Calculated properties

* Tl2BiInSe4(01-18) slab (R-3m): r2SCAN meta-GGA E_surf 0.2 J/m2
* FeAl2(PO4)3 (P-1): r²SCAN+U formation energy -2.7 eV atom⁻¹
* PbSnC4N2H16I4Br2 (P1): HSE06 with spin-orbit coupling Eg^dir − Eg (HSE06+SOC) 0.01 eV
* YNbB4(010) slab (Pmmm): r2SCAN meta-GGA work function φ 2.4 eV
* La3Ti2Ge2Si2N11 (P42bc): r2SCAN meta-GGA magnetization M 0.0 μ_B/atom
* Tl2Si2O5 (Pbcn): G0W0 with spin-orbit coupling calculated energy band gap 4.2 eV
* HfAs (R3m): r²SCAN+rVV10 bulk modulus K 137 GPa
* TaW2GeSi5 (C2): r2SCAN meta-GGA magnetization M 0.0 μ_B/atom
* Al2B5 (C2/m): r2SCAN meta-GGA magnetization M 0.0 μ_B/atom
* HfMo3O8 (P3m1): r2SCAN meta-GGA shear modulus 115 GPa, tensile modulus 290 GPa
* InBi (F-43m): r²SCAN+rVV10 formation energy 0.0 eV atom⁻¹
* Mg3Nb6O11 (P-3m1), (01-11) surface: r²SCAN+rVV10 (remark: may be polar) E_surf 1.9 J/m2